Calculated properties

the aqueous cleavage of the Si-N bond of SiH(OH)2-NHSiH3 (a cluster model of silicon nitride) by OH⁻, 3 further explicit waters, etchant at 1 mol/L, associative path
functional: ωB97M-V/C-PCM//B3LYP-D4
remark: this method missed its lab check
Gibbs energy of the reactant complex relative to the separated reactants (25 °C): -7.7 kJ/mol
Gibbs energy of the first transition state relative to the separated reactants (Si-O forms and 2 H transfers, 25 °C): 34.9 kJ/mol
Gibbs energy of the first intermediate relative to the separated reactants (adduct, 25 °C): 9.0 kJ/mol
Gibbs energy of the second transition state relative to the separated reactants (H transfer, 25 °C): 39.8 kJ/mol
Gibbs energy of the second intermediate relative to the separated reactants (adduct, 25 °C): 35.1 kJ/mol
Gibbs energy of the product complex relative to the separated reactants (25 °C): -38.7 kJ/mol

initially clean Cu(110) with 1.4 Cl atoms added per nm², recoil ejection of CuCl from the surface, kick along the outward normal to the group CuCl as a whole with ligands that it shared with its neighbours, which has 7 Cu-Cu and 1 Cl-Cu bonds to the surface and whose Cu lies 1.83 Å below the highest atom, 0.72 nm² cell at 0 K, one trajectory after a recoil of 4.452 eV
functional: r2SCAN molecular dynamics
magnetic moment within the CuCl's atomic spheres (at 273.79 fs): 0.00 μB

gas-phase reaction SnCl3(OtBu) → SnCl3 + OtBu
functional: a collision-limit estimate on ωB97M(2)//PBE0-D3(BJ)
remark: not checked against measurements
log10 of an upper bound on the high-pressure rate constant in s⁻¹ (200 °C): -16.2
log10 of an upper bound on the high-pressure rate constant in s⁻¹ (300 °C): -9.9
log10 of an upper bound on the high-pressure rate constant in s⁻¹ (400 °C): -5.5

amorphous SiO2 surface at a coverage of 4.1 Si-CH3 groups per nm², surface O atom (bonded to 2 Si; 2.9 Å below the adsorbate-free surface's top heavy atom) beside reacted acetylacetone (enol) (turned into C6H11O2 (with CH3 from the slab, on Si)), surface coverage 0.69 nm⁻²
functional: PBEsol ΔSCF on r2SCAN+rVV10 geometries
remark: its lab check passed, but had no case like this; one small patch, and a learned potential made the glass; other products may be lower
core-level O 1s binding energy (from the vacuum level of the adsorbate-free surface, calibrated to one measured line): 537.33 eV
core-level O 1s binding-energy shift (relative to the substrate's own line): 0.02 eV

Pd/Si-terminated Fe2P-type Pd2Si(0001) roughened by a half-monolayer strip of its own atoms between two straight steps, cut with its top layer 1.75 Å above the next (Pd/Si) layer, termination variant 1, steps about 11.2 Å apart, 145 Å² surface cell
functional: PBEsol + Boltzmann transport
remark: the same calculation in r2SCAN missed its lab check on pure metals
diffuseness 1 - p of electron scattering (share of drift momentum lost, 0 if specular): 0.573
added resistivity times thickness per surface of a thick film (averaged over current directions): 29.70 μΩ cm nm
added resistivity times thickness per surface of a thick film (current along [11-20], parallel to the steps): 20.20 μΩ cm nm
added resistivity times thickness per surface of a thick film (current along [1-100], across the steps): 39.08 μΩ cm nm

gaseous (CH2SiH2)2, name: 1,3-disilacyclobutane
functional: PBE0-D3(BJ)//ωB97X-D3(BJ)
vertical ionization energy: 9.60 eV
adiabatic ionization energy: 9.01 eV

a-HfO2 (6.7 OH/nm²), reaction AcOH → OAc* + H* (by O-H scission; AcOH = acetic acid), cell footprint 1.19 nm², gas pressure set to 10 Pa
functional: transition-state theory on ωB97M-V//r2SCAN+rVV10
remark: r2SCAN+rVV10 missed its lab check on sticking probabilities; no saddle was found; one patch of a glass that a learned potential made; other bonds change too; the product can fall back, so it assumes a further step that takes 1 s
log10 of the net rate per site in s⁻¹, ignoring competing reactions (150 °C): 3.7
log10 of the net rate per site in s⁻¹, ignoring competing reactions (250 °C): 0.4
log10 of the net rate per site in s⁻¹, ignoring competing reactions (350 °C): -1.8
log10 of the net rate per site in s⁻¹, ignoring competing reactions (450 °C): -3.3

amorphous multicomponent oxide with In, Ga and Zn cations in a mole ratio of 4:2:3, In atom (bonded to 5 O; 3.21 Å from the defect) at an O vacancy (charge 0; the missing O was bonded to 1 In, 1 Ga and 1 Zn; nearest metals Ga at 1.5 Å, In at 1.7 Å, Zn at 2.3 Å, In at 3.2 Å and Zn at 3.4 Å)
functional: LAK on r2SCAN geometries
remark: such values missed their lab check, which had only other elements; a learned potential made the glass; the sign means little, as η is near 1
quadrupole coupling C_Q of ¹¹⁵In: 133 MHz

gas-to-solid reaction forming one Ir(s) from IrF6(g) and 3/2 N2H4(g), with 3/2 N2(g) and 6 HF(g) as by-products
functional: CCSD(T) with measured sublimation enthalpies
reaction enthalpy at 298 K: -9.38 eV

amorphous InGaZnO4, Ga atom (bonded to 4 O; 3.46 Å from the defect) at an O vacancy (charge 0; the missing O was bonded to 1 In and 3 Zn; nearest metals Zn at 1.7 Å, Zn at 1.9 Å, In at 2.0 Å, Zn at 2.5 Å and Ga at 3.5 Å)
functional: LAK on r2SCAN geometries
remark: such values missed their lab check; a learned potential made the glass; it may ionize in a larger cell
quadrupole coupling C_Q of ⁷¹Ga: 19.7 MHz

bare Mo(110) surface, reaction [C6H5N]H* + AlEt3 → [C6H5N]AlEt2* + C2H6 (AlEt3 = triethylaluminium) at a full inhibitor layer of aniline (bound by aniline → C6H6N* + ½ H2; 2.6 per nm²), cell footprint 1.54 nm², gas pressure set to 10 Pa
functional: transition-state theory on r2SCAN+rVV10
remark: not checked against measurements; with estimated vibrations
log10 of the net rate per site in s⁻¹, ignoring competing reactions (150 °C): -2.0
log10 of the net rate per site in s⁻¹, ignoring competing reactions (250 °C): -2.1
log10 of the net rate per site in s⁻¹, ignoring competing reactions (350 °C): -2.2

isolated system of one neutral helium atom and one neutral technetium atom, lowest state found, referenced to the free atoms
functional: scalar-relativistic PBE0
remark: not checked against measurements
interaction energy (0.07 Å apart): 10160.2 eV
interaction energy (0.1 Å apart): 5924.1 eV
interaction energy (0.125 Å apart): 4095.5 eV
interaction energy (0.15 Å apart): 2966.6 eV
interaction energy (0.2 Å apart): 1732.3 eV
interaction energy (0.25 Å apart): 1124.9 eV

Al-terminated Al3Ta(110) surface with one Al atom at 1.1 Å depth replaced by Ta
functional: rev-vdW-DF2
height of Ta above the clean surface's top atoms: -1.22 Å
displacement of Ta from the lattice site: 0.17 Å
distance from Ta to the nearest Al: 2.77 Å
distance from Ta to the nearest Ta: 2.80 Å
Bader charge of Ta: -0.14 e
largest displacement of a host atom: 0.09 Å

SiH2N(CH3)2 on W(110)
functional: optB88-vdW//rev-vdW-DF2
remark: the same calculation in rev-vdW-DF2 missed its lab check
formation energy (against CH4(g), NH3(g), SiH4(g) and H2(g)): -1.09 eV

amorphous In-Ga-Zn oxide (In:Ga:Zn = 1:3:2), O atom (bonded to 2 In and 1 Ga; 2.92 Å from the defect) at interstitial H (charge -1; as H on metal; nearest metals In at 1.7 Å, Zn at 1.9 Å, Ga at 2.3 Å, Ga at 2.9 Å and In at 3.3 Å)
functional: r²SCAN
remark: not checked against measurements; a learned potential made the glass; usually not the lowest form at this charge; without the cell's charged background, about 0.2 eV higher per unit of positive charge; with the core hole its sign may differ
initial-state O 1s binding-energy shift (relative to its element's mean in the defect-free film): 0.21 eV
initial-state O 1s binding-energy shift (relative to the same atom without the defect): 0.16 eV

wurtzite AlN alloyed with B at 16.7% of cation sites, where B-containing and B-free basal cation planes alternate, no applied stress or strain, Al40B8N48 cell, mono-domain
functional: r2SCAN+rVV10
remark: not checked against measurements
elastic constant C11: 399 GPa
elastic constant C12: 136 GPa
elastic constant C13: 115 GPa
elastic constant C33: 411 GPa
elastic constant C44: 129 GPa

a-GaZnO (Ga:Zn = 5:1), O atom (neighbours Ga at 1.86 Å (which has 4 O), Zn at 1.94 Å (4 O), Ga at 2.03 Å (4 O); 2.26 Å from the defect) at an O vacancy holding two H (charge +1; as one H on metal and a hydroxyl; the missing O was bonded to 3 Ga; nearest metals Ga at 1.8 Å, Ga at 1.9 Å, Ga at 2.3 Å, Zn at 2.8 Å and Ga at 3.0 Å)
functional: LAK on r2SCAN geometries
remark: not checked against measurements; a learned potential made the glass; this form is never the stable one in HSE06
isotropic ¹⁷O hyperfine coupling: -88.0 MHz
principal ¹⁷O hyperfine value (smallest in size): -75.0 MHz
principal ¹⁷O hyperfine value (middle in size): -75.0 MHz
principal ¹⁷O hyperfine value (largest in size): -114 MHz

amorphous Si3N4 with NH2 and NH surface densities of 4.3 and 4.3 nm⁻², respectively, C atom (in C9H10O2Ru; bonded to 2 H, C and Ru) of reacted RuCpEt(CO)2 (inserted into a surface Si-N bond), surface coverage 0.86 nm⁻²
functional: r2SCAN+rVV10
remark: one small patch, and a learned potential made the glass; the surface is metastable, as it has a lower form; other products may be lower
bond length C-H: 1.09 Å
bond length C-C: 1.52 Å
bond length C-Ru: 2.14 Å
height above the adsorbate-free surface's top heavy atom: 2.4 Å

aqueous equilibrium [Ce(NH3)(H2O)8]⁴⁺ ⇌ [Ce(NH3)(OH)(H2O)7]³⁺ + H⁺
functional: ωB97M-V/SMD//B3LYP-D4 with 12 explicit outer waters
remark: this method missed its lab check; the method's mean absolute error on like measurements is 1.6 log units
pKa at 25 °C: -1.9
standard Gibbs energy of reaction at 25 °C: -10.7 kJ/mol

reactant complex (RC) for the insertion reaction Al(CH3)2Cl + SiCl2 → Al(SiCl2CH3)(CH3)Cl in the gas phase, singlet spin state
functional: r2SCAN-D4//ωB97X-D3(BJ)
remark: not checked against measurements
enthalpy at 298 K relative to the separated reactants: -86.0 kJ/mol

wurtzite CdS [P63mc], Zr(Cd)
functional: r2SCAN+rVV10
Bader charge of the Zr atom (defect charge +2): 2.16 e

adsorbed CH3NHCH2CH on Ni/Si-terminated NiSi(111)
functional: optB88-vdW//rev-vdW-DF2
remark: the same calculation in rev-vdW-DF2 missed its lab check
formation energy (against CH4(g), NH3(g) and H2(g)): 1.38 eV

amorphous Ga2O3, O atom (bonded to 3 Ga; 3.20 Å from the defect) at an O vacancy holding one H (charge +1; as H on metal; the missing O was bonded to 3 Ga; nearest metals Ga at 1.7 Å, Ga at 2.5 Å, Ga at 2.6 Å, Ga at 3.6 Å and Ga at 3.6 Å)
functional: HSE06 on r2SCAN geometries
remark: such values missed their lab check; a learned potential made the glass; includes a lasting rearrangement of the glass
quadrupole coupling C_Q of ¹⁷O: 6.09 MHz

reaction in which Cl2 in water oxidizes the germanium–silicon bond of the SiGe model cluster GeH2(SiH3)-SiH3, one-step oxidation pathway at c_etchant = 1 M, model with 3 additional explicit H₂O
functional: r2SCAN-D4/SMD//B3LYP-D4
remark: this method missed its lab check; the change with temperature is unreliable; ωB97M-V's barriers for Ge and SiGe are far above those from measured etch rates
log10 of the Eyring rate per bond in s⁻¹ (80 °C, 1 mol/L of etchant): 1.2